According to r2SCAN, TiSiC$_{2}$ in R3m, #160 (-0.5% strain applied along the [0001] axis) has a strain averaged over the two transverse directions of 0.106 %.
According to r2SCAN, InAl$_{3}$P$_{2}$As$_{2}$ in P$\bar{4}$m2, #115 (+1% strain applied along the [110] axis) has a strain averaged over the two transverse directions of -0.329 %.
According to r2SCAN, Lu10CuAu in I4/mmm (+2.4% uniaxial strain along [001]) has a strain averaged over the two transverse directions of -0.634 %.
At the r²SCAN+D3(BJ) level, WMoS$_{3}$Se in P3m1, #156 (+2.4% strain applied along the [0001] axis) shows a strain averaged over the two transverse directions of -0.071 %.
At the HSE06 level, InGa$_{2}$Al$_{2}$As$_{5}$ in I$\bar{4}$m2, #119 (+3% strain applied along the [110] axis) shows a strain averaged over the two transverse directions of -0.907 %.
According to r2SCAN, ordered Mg$_{0.4}$Zn$_{0.6}$Te in I$\bar{4}$m2, #119 (+0.75% strain applied along the [110] axis) has a strain averaged over the two transverse directions of -0.277 %.
At the r2SCAN level, BeZnSe$_{2}$ in P3m1, #156 (-1.5% strain applied along the [0001] axis) shows a strain averaged over the two transverse directions of 0.323 %.
According to r2SCAN, InAl$_{4}$AsSb$_{4}$ in R3m, #160 (-1.5% strain applied along the [11$\bar{2}$0] axis) has a strain averaged over the two transverse directions of 0.366 %.